Compound & Space group & Functional & Energy of formation [eV per atom] \\
\hline
Sc2MgPd5 & Pbam & r²SCAN & -0.9 \\